Calculated properties

rev-vdW-DF2 run on the reaction CO* → C* + O* on Mo(110) precovered with 2.3 acac per nm², 1.75 nm² cell, acac: acetylacetonate (remark: this method missed its lab check on clean surfaces' barriers; the layer has a lower arrangement that the search missed; any barrier to entering the layer is left out) finished: transition-state energy referenced to the vapour-phase reactant = -1.21 eV
r2SCAN+rVV10//rev-vdW-DF2 run on reaction AlH2(EtCp)* → AlH(EtCp)* + H* on Al-terminated NiAl(100) (remark: the same calculation in rev-vdW-DF2 missed its lab check) finished: transition-state energy referenced to the vapour-phase reactant = -3.06 eV
r2SCAN+rVV10//rev-vdW-DF2 run on reaction Ru(dmbd)(CO)3* → Ru(dmbd)(CO)2* + CO* on Ru(0001) precovered with 3.8 CO per nm², 1.59 nm² cell, dmbd: 2,3-dimethylbutadiene (remark: the same calculation in rev-vdW-DF2 missed its lab check on clean surfaces' barriers) finished: transition-state energy referenced to the vapour-phase reactant = -4.16 eV
RPBE//rev-vdW-DF2 run on the reaction Si3H8* → SiH3SiHSiH3* + H* on Si-terminated tetragonal MoSi2(112) precovered with 14.5 F per nm², 1.24 nm² cell (remark: the layer has a lower arrangement that the search missed; the surface itself rearranges; counts from the reactant's rearranged layer; may include a further rebuilding of the surface) finished: transition-state energy referenced to the vapour-phase reactant = 1.98 eV, ΔETS relative to the clean surface (gas-phase reference for both) = 1.28 eV
optB88-vdW//rev-vdW-DF2 run on reaction NiCp2* → Ni(Cp)* + (Cp)* on Ni/Si-terminated NiSi(111) precovered with 7.8 Ni per nm², supercell area of 1.54 nm² (remark: the same calculation in rev-vdW-DF2 missed its lab check on clean surfaces' barriers) finished: transition-state energy referenced to the vapour-phase reactant = -3.21 eV
optB88-vdW//rev-vdW-DF2 run on the reaction Ir(EtCp)(CO)2* → Ir(cyclo[C(CHCH3)CHCHCHCH])(CO)2* + H* on Ir(111) precovered with 5.6 NH per nm², 1.61 nm² cell (remark: the same calculation in rev-vdW-DF2 missed its lab check on clean surfaces' barriers; the layer has a lower arrangement that the search missed; the layer rearranges into a higher form than its reference, and a lower one may exist; the search may have missed a lower arrangement of the layer) finished: transition-state energy referenced to the vapour-phase reactant = -1.89 eV, ΔETS relative to the clean surface (gas-phase reference for both) = 1.10 eV
r2SCAN+rVV10//rev-vdW-DF2 run on the reaction CH3OH* → CH3O* + H* on Rh(111) precovered with 2.5 Me-amd per nm², 1.57 nm² cell, Me-amd: N,N'-dimethylacetamidinate (remark: the same calculation in rev-vdW-DF2 missed its lab check on clean surfaces' barriers; any barrier to entering the layer is left out; the slab's lower magnetic state isn't used) finished: transition-state energy referenced to the vapour-phase reactant = -0.12 eV
RPBE//rev-vdW-DF2 run on dissociation of adsorbed SiH3Cl into SiH2Cl* and H* on Si-terminated TaSi2(10-12) bearing 7.9 CH3O per nm², supercell area of 1.53 nm² (remark: the layer has a lower arrangement that the search missed; the saddle has no imaginary mode on a rigid slab; the surface itself rearranges; the search may have missed a lower arrangement of the layer; may include a further rebuilding of the surface; any barrier to entering the layer is left out; the saddle is mainly another motion than the bond's breaking) finished: transition-state energy referenced to the vapour-phase reactant = 1.09 eV
RPBE//rev-vdW-DF2 run on reaction Co(tmeda)Cl2* → Co(CH3N(CH2)CH2CH2N(CH3)CH3)Cl2* + H* on Si-terminated CoSi2(111) precovered with 8.1 Cl per nm², 1.49 nm² cell, tmeda: tetramethylethylenediamine (remark: the barrier may be far too high, as the path may not begin at the reactant's lowest pose; the surface itself rearranges) finished: transition-state energy referenced to the vapour-phase reactant = 3.39 eV
rev-vdW-DF2 run on dissociation step Co(CO)3(NO)(ad) → Co(CO)2(NO)(ad) + CO(ad) on Al/Co-terminated CoAl(110) precovered with 17.6 × 10¹⁴ Co atoms/cm², supercell area of 0.91 nm² (remark: this method missed its lab check on clean surfaces' barriers; only an estimate, as no saddle converged; further bonds break past the saddle) finished: transition-state energy referenced to the vapour-phase reactant = -3.71 eV
r2SCAN+rVV10//rev-vdW-DF2 run on the reaction SiHCl3* → SiCl3* + H* on Ni-terminated δ-Ni2Si(100) (axes b < a < c) precovered with 22.9 Ni per nm², 1.05 nm² cell (remark: the same calculation in rev-vdW-DF2 missed its lab check on clean surfaces' barriers; may include the slab's own magnetism; the saddle is mainly another motion than the bond's breaking) finished: transition-state energy referenced to the vapour-phase reactant = -1.08 eV
rev-vdW-DF2 run on the reaction SiHCl3* → SiHCl2* + Cl* on Si-terminated NbSi2(10-12) precovered with 3.9 CH3O per nm², 1.53 nm² cell (remark: this method missed its lab check on clean surfaces' barriers; the path may rise further; only an estimate, as no saddle converged) finished: transition-state energy referenced to the vapour-phase reactant = -0.12 eV
optB88-vdW//rev-vdW-DF2 run on reaction Rh(CH2CHCH2)(CO)2* → Rh(CH2CCH2)(CO)2* + H* on Si-terminated MnP-type RhSi(011) (axes b < a < c) precovered with 7.6 CH3 per nm², supercell area of 1.58 nm² (remark: the same calculation in rev-vdW-DF2 missed its lab check on clean surfaces' barriers; the barrier may be far too high, as the path may not begin at the reactant's lowest pose; the layer rearranges into a higher form than its reference, and a lower one may exist; the search may have missed a lower arrangement of the layer; the barrier may be too low, as DFT didn't follow the whole path) finished: transition-state energy referenced to the vapour-phase reactant = 1.42 eV, ΔETS relative to the clean surface (gas-phase reference for both) = 2.34 eV